With HSE, we obtain for a (010)-oriented monoclinic Rb2Se5 surface in C2/m (film 21.2 angstroms in thickness) a calculated VBM–CBM gap of 1.58 eV.